DFT results

When neutral interstitial oxygen in Zr₃C₂Si in P6₃/mmc, no. 194 (36 atoms per supercell) is calculated with optPBE-vdW, the density of states within about 0.4 eV of the Fermi energy is 0.288 states/eV per atom.
When Sb substituting for Cu in Cu3Sn in P63/mmc (1 in 18) is calculated with r2SCAN+SOC, the density of states within about 0.4 eV of the Fermi energy is 0.271 states/eV per atom.
When IrCo₃Ni in Cm, no. 8 is calculated with HSE06, the density of states within about 0.4 eV of the Fermi energy is 0.296 states/eV per atom, the spin polarization P close to the Fermi level is -15.79 % and the maximum site-projected spin moment is 2.237 Bohr magnetons.
When TaTi2Ni3Al18 in C2 is calculated with PBEsol, the density of states within about 0.4 eV of the Fermi energy is 0.394 states/eV per atom and the mixing enthalpy with respect to C2 TiNiAl₆ and C2 TaNiAl₆ is 0.441 meV atom⁻¹.
When Sb substituting for Nb (site 2 of 2) in HfNb2V3N6 in P3m1 (1 in 8) is calculated with PBEsol, the density of states within about 0.4 eV of the Fermi energy is 0.411 states/eV per atom.
We ran LDA on ScSn2Ge in Cmcm and found that its density of states within about 0.4 eV of the Fermi energy is 0.429 states/eV per atom.
When the neutral copper vacancy in Ru₂NiCu in P2/m, no. 10 (32 atoms per supercell) is calculated with HSE06, the density of states within about 0.4 eV of the Fermi energy is 0.871 states/eV per atom.
We ran r2SCAN on Hf₅Zn₂Al in Fmmm, no. 69 and found that its density of states within about 0.4 eV of the Fermi energy is 0.763 states/eV per atom.
We ran HSEsol on a neutral Ir vacancy in Ba2IrPtGe in P4/nmm (30-atom cell) and found that its density of states within about 0.4 eV of the Fermi energy is 0.338 states/eV per atom.
We ran PBEsol on Co substituting for Pt in MnPt2Sn4 in R-3m (1 in 8) and found that its density of states within about 0.4 eV of the Fermi energy is 0.414 states/eV per atom, its spin polarization P close to the Fermi level is -12.66 %, its net magnetic moment of the simulation cell (spin only) is 13.62 Bohr magnetons and its maximum site-projected spin moment is 3.435 Bohr magnetons.
We ran HSEsol on the neutral nitrogen vacancy (next to 3 Mo, 1 Ta and 2 W) in TaWMo₂N₄ in C2, no. 5 (24 atoms per supercell) and found that its density of states within about 0.4 eV of the Fermi energy is 0.300 states/eV per atom.
We ran HISS on a neutral Ta vacancy (site 2 of 2) in HfTa2NbN4 in P3m1 (32-atom cell) and found that its density of states within about 0.4 eV of the Fermi energy is 0.194 states/eV per atom.
We ran r2SCAN on HfMn4In in F-43m and found that its density of states within about 0.4 eV of the Fermi energy is 0.605 states/eV per atom, its spin polarization P close to the Fermi level is -5.08 % and its maximum site-projected spin moment is 3.639 Bohr magnetons.
When 1T-TaS2 in P-3m1 is calculated with PBEsol+SOC, the density of states within about 0.4 eV of the Fermi energy is 0.464 states/eV per atom.
We ran HSE06 on the neutral zirconium vacancy (14-fold site) in Zr₂Ga in P6₃/mmc, no. 194 (36 atoms per supercell) and found that its density of states within about 0.4 eV of the Fermi energy is 0.673 states/eV per atom.
When tantalum-site niobium in TaSnS₄ in P2₁/m, no. 11 (substitution level 1/4) is calculated with rVV10, the density of states within about 0.4 eV of the Fermi energy is 0.282 states/eV per atom.
We ran r2SCAN+SOC on Sr₅Ge₂Si in I4/mcm, no. 140 and found that its density of states within about 0.4 eV of the Fermi energy is 0.422 states/eV per atom.
We ran optB86b-vdW on γ-Cu₉Al₄ and found that its density of states within about 0.4 eV of the Fermi energy is 0.184 states/eV per atom.
We ran BEEF-vdW on tungsten-site niobium (site 1 of 3) in TaW₃S₅Se₃ in P3m1, no. 156 (substitution level 1/9) and found that its density of states within about 0.4 eV of the Fermi energy is 0.272 states/eV per atom.
When Zr2TaSiC4 in P3m1 is calculated with HSE12+SOC, the density of states within about 0.4 eV of the Fermi energy is 0.270 states/eV per atom.
We ran BEEF-vdW on tin-site yttrium in zeta′-Au₅Sn (substitution level 1/4) and found that its density of states within about 0.4 eV of the Fermi energy is 0.301 states/eV per atom.
We ran PBEsol on a neutral N vacancy (site 2 of 4) in Ti3Nb2CN4 in I4mm (50-atom cell) and found that its density of states within about 0.4 eV of the Fermi energy is 0.394 states/eV per atom.
We ran r2SCAN on SrLa₃Pd₄As₄ in C2/m, no. 12 and found that its density of states within about 0.4 eV of the Fermi energy is 0.229 states/eV per atom, its G_VRH is 38.02 GPa, its Young's modulus (Voigt–Reuss–Hill average) is 100.1 GPa, its mixing enthalpy with respect to P63/mmc LaPdAs and P63/mmc SrPdAs is -14.08 meV atom⁻¹, its Poisson's ratio (Voigt–Reuss–Hill average) is 0.317 and its polycrystalline longitudinal sound velocity is 4.352 km s⁻¹.
When a neutral aluminum antisite on the iridium site in LaIr₂Al₃ in Cmcm, no. 63 (24 atoms per supercell) is calculated with HSE06, the density of states within about 0.4 eV of the Fermi energy is 0.355 states/eV per atom.
When the neutral sulfur vacancy (site 2 of 5) in NbW₃S₅Se₃ in P3m1, no. 156 (36 atoms per supercell) is calculated with HSE06+D3(BJ), the density of states within about 0.4 eV of the Fermi energy is 0.160 states/eV per atom.
When the neutral palladium vacancy in CoPdO₃ in R3̄, no. 148 (40 atoms per supercell) is calculated with r2SCAN, the density of states within about 0.4 eV of the Fermi energy is 0.517 states/eV per atom.
We ran LDA on the neutral magnesium vacancy (site 1 of 2) in Mg₃Ga in Pmmn, no. 59 (32 atoms per supercell) and found that its density of states within about 0.4 eV of the Fermi energy is 0.366 states/eV per atom.
We ran rVV10 on Mo substituting for Ta in TaRuPt2 in P4/mmm (1 in 8) and found that its density of states within about 0.4 eV of the Fermi energy is 0.594 states/eV per atom.
When ruthenium-site copper (site 1 of 4) in Ru₄Ir₅Co₃ in P3m1, no. 156 (doped with 25% copper) is calculated with optB88-vdW, the density of states within about 0.4 eV of the Fermi energy is 1.098 states/eV per atom, the spin polarization P close to the Fermi level is -4.54 %, the net magnetic moment of the simulation cell (spin only) is 4.248 Bohr magnetons and the maximum site-projected spin moment is 1.286 Bohr magnetons.
When gallium-site tin in YPt₆Ga in P4/mmm, no. 123 (substitution level 1/4) is calculated with HISS, the density of states within about 0.4 eV of the Fermi energy is 0.440 states/eV per atom.
We ran r2SCAN on C substituting for N in Ba3CrN3 in P63/m (1 in 12) and found that its density of states within about 0.4 eV of the Fermi energy is 0.097 states/eV per atom, its spin polarization P close to the Fermi level is -11.36 %, its net magnetic moment of the simulation cell (spin only) is 0.990 Bohr magnetons and its maximum site-projected spin moment is 0.033 Bohr magnetons.
We ran LDA on CuSn₄ in Ccce, no. 68 and found that its density of states within about 0.4 eV of the Fermi energy is 0.433 states/eV per atom.